First-principles data

HSE06-D3(BJ)//r2SCAN+rVV10 with a CCSD(T) cluster correction run on a-SiO₂ with 4.1 Si-CH₃ groups/nm², etch step (*O)2Si(CH3)2 + HF(g) + NH3(g) → (*O)2SiF(CH3) + CH4(g) + NH3(g) (HF replacing CH3, with NH3 as the proton's relay), Si center, neighbors before reaction O (1.64 Å), O (1.65 Å), C (1.84 Å) and C (1.85 Å), scission of the 1.84 Å bond, 1.45 nm² cell (remark: not checked against measurements; a better way to the gas may need less; may include the release of crowding strain; one patch of a glass that a learned potential made; one site of one small amorphous model) finished: desorption energy E_des of both gas-phase products = 0.41 eV